compound  space group  case  functional  remark  result
tetragonal Ca$_4$BiSbO  I4mm  -  HSE06 + SOC  -  S$_a$ (undoped, 600 K) -157 μV K⁻¹; S$_a$ (undoped, 900 K) -108 μV K⁻¹; intrinsic Seebeck coefficient along the c axis at 600 K 283 μV K⁻¹; intrinsic Seebeck coefficient along the c axis at 900 K 239 μV K⁻¹
filled skutterudite ThRu$_4$P$_{12}$  -  -  HSE06 + SOC  -  intrinsic σ/τ at 300 K 0.0029 ×10¹⁸ per Ω m s; intrinsic σ/τ at 600 K 0.29 ×10¹⁸ per Ω m s; intrinsic σ/τ at 900 K 1.5 ×10¹⁸ per Ω m s
WMo2S6  P3m1  electrons  r²SCAN + SOC  The undoped crystal's own electrons and holes change the coefficient by 10 μV/K or more up to 10¹⁸ per cm³ at 900 K, and the second set's often at heavier doping and lower temperature too. Those values hang on the gap, and on giving electrons and holes the same relaxation time. r2SCAN usually makes a gap too narrow. HSE06 gives these bands a gap of 1.45 eV  thermopower at 600 K for a doping level of 1e+18 cm⁻³ -702 μV K⁻¹; thermopower at 600 K for a doping level of 1e+19 cm⁻³ -504 μV K⁻¹; thermopower at 600 K for a doping level of 1e+20 cm⁻³ -308 μV K⁻¹; thermopower at 600 K for a doping level of 1e+21 cm⁻³ -128 μV K⁻¹
monoclinic silica  P2$_1$/c  p-type conduction  r²SCAN + SOC  -  thermopower at 300 K for a doping level of 1e+18 cm⁻³ 652 μV K⁻¹; thermopower at 300 K for a doping level of 1e+19 cm⁻³ 454 μV K⁻¹; thermopower at 300 K for a doping level of 1e+20 cm⁻³ 263 μV K⁻¹; thermopower at 300 K for a doping level of 1e+21 cm⁻³ 116 μV K⁻¹
cubic Ti$_4$Co$_7$Ge$_6$  Im-3m  -  r2SCAN meta-GGA  -  1D u$_{rms}$(Ti) at 298 K 0.082 Å; 1D u$_{rms}$(Co) at 298 K 0.066 Å; 1D u$_{rms}$(Ge) at 298 K 0.066 Å
tetragonal InSb$_4$F$_{13}$  I-4  -  r2SCAN meta-GGA  signs depend on the cell's orientation  d$_{31}$ (SHG) 0.13 pm/V; d$_{14}$ (SHG) 0.02 pm/V
BaIrP  P213  holes  HSE06 + SOC  -  thermopower at 600 K for a doping level of 1e+18 cm⁻³ 9 μV K⁻¹; thermopower at 600 K for a doping level of 1e+19 cm⁻³ 9 μV K⁻¹; thermopower at 600 K for a doping level of 1e+20 cm⁻³ 9 μV K⁻¹; thermopower at 600 K for a doping level of 1e+21 cm⁻³ 10 μV K⁻¹
RbNdTe4  P4/nbm  -  r²SCAN+rVV10  -  maximum phonon frequency 180 cm-1; mean phonon frequency 92 cm-1; equivalent Debye temperature for the first phonon frequency moment 177 K; maximum phonon gap 25 cm-1; ZPVE 17.1 meV atom⁻¹; gravimetric heat capacity at constant volume (298 K) 0.198 kJ/(kg K)
hexagonal Ti$_5$Ge$_3$  P6$_3$/mcm  -  r2SCAN meta-GGA  -  mean coefficient of linear thermal expansion at 1000 K 9.7 10⁻⁶/K
orthorhombic YPdAl  Pnma  -  r2SCAN meta-GGA  -  ω$_p$ 3.5 eV; ⟨v_F²⟩^(1/2) 0.45 ×10⁶ m/s; N_↑(E$_F$) + N_↓(E$_F$) 0.45 per eV per atom; λ 0.37; transport EPC parameter 0.37; phonon energy ħω where cumulative λ$_{tr}$(ω) reaches λ$_{tr}$/2 13 meV
1T-HfTe2  P-3m1  electrons  HSE06 + SOC  -  thermopower at 900 K for a doping level of 1e+18 cm⁻³ -41 μV K⁻¹; thermopower at 900 K for a doping level of 1e+19 cm⁻³ -42 μV K⁻¹; thermopower at 900 K for a doping level of 1e+20 cm⁻³ -51 μV K⁻¹; thermopower at 900 K for a doping level of 1e+21 cm⁻³ -78 μV K⁻¹
BeCdGe2P4  I-4  at 600 K  r2SCAN meta-GGA  -  third-order force as a percentage of the second-order force for classical thermal displacements 22; four-phonon scattering as a percentage of all scattering of heat-carrying phonons 13; Wigner coherence term as a percentage of total κ$_L$ 1
monoclinic Ag$_2$HgGeSe$_3$S  Cm  -  r²SCAN+rVV10  has imaginary modes; without LO-TO splitting  highest phonon wavenumber at q = 0 (without LO–TO splitting) 366 cm-1
tetragonal In$_2$MoO$_6$  P4$_2$/mnm  -  r2SCAN meta-GGA  -  effective longitudinal optical phonon frequency 76 meV
rhombohedral SrSiF  R-3m  evaluated at temperature T = 600 K  r2SCAN meta-GGA  -  κ$_{lat}$ 3.9 W m-1 K-1; isotopically pure lattice thermal conductivity 3.9 W m-1 K-1; lattice thermal conductivity including grain-boundary scattering (100 nm grains) 2.8 W m-1 K-1; lattice thermal diffusivity 2.0 mm²/s; constant-volume heat capacity 1.95 MJ/(m³ K); heat-capacity-weighted anharmonic linewidth-to-frequency ratio in percent 3.3
CaFeOSe  Cmc21  at 300 K  r2SCAN meta-GGA  -  third-order force as a percentage of the second-order force for classical thermal displacements 22; four-phonon scattering as a percentage of all scattering of heat-carrying phonons 9; Wigner coherence term as a percentage of total κ$_L$ 3
half-Heusler VRuSb  F-43m  electrons  r²SCAN + SOC  The undoped crystal's own electrons and holes change the coefficient by 10 μV/K or more up to 10¹⁹ per cm³ at 600 K and up to 10²⁰ at 900 K, and the second set's often at heavier doping and lower temperature too. Those values hang on the gap, and on giving electrons and holes the same relaxation time. HSE06 gives these bands a gap of 1.05 eV  thermopower at 300 K for a doping level of 1e+18 cm⁻³ -513 μV K⁻¹; thermopower at 300 K for a doping level of 1e+19 cm⁻³ -318 μV K⁻¹; thermopower at 300 K for a doping level of 1e+20 cm⁻³ -141 μV K⁻¹; thermopower at 300 K for a doping level of 1e+21 cm⁻³ -70 μV K⁻¹
rhombohedral iron(II) sulfite  R-3  -  r²SCAN+U  without LO-TO splitting  highest phonon wavenumber at q = 0 (without LO–TO splitting) 981 cm-1
rhombohedral cobalt hexafluorozirconate  R-3  -  r²SCAN+U  -  gravimetric heat capacity at constant volume (298 K) 0.640 kJ/(kg K)
orthorhombic Al$_4$SnO$_7$  Pmn2$_1$  evaluated at temperature T = 600 K  r2SCAN meta-GGA  -  ω at 50% κ$_{ph}$ accumulation (100 nm grains) 67 cm-1; ω at 90% κ$_{ph}$ accumulation (100 nm grains) 372 cm-1
tetragonal Al$_2$SbP  I-42d  -  r²SCAN+rVV10  -  average on-site IFC (Al) 154 N/m; average on-site IFC (Sb) 161 N/m; average on-site IFC (P) 182 N/m
tetragonal InMo$_4$O$_6$  P4/mbm  -  r²SCAN+U  -  net magnetization 0.00 μB/atom
tetragonal YCuSb$_2$  P4/nmm  -  r2SCAN meta-GGA  -  yttrium phonon band centre 123 cm-1; copper phonon band centre 110 cm-1; antimony phonon band centre 116 cm-1
B-V2O5  C2/c  -  r2SCAN meta-GGA  -  1D u$_{rms}$(V) at 298 K 0.063 Å; 1D u$_{rms}$(O) at 298 K 0.078 Å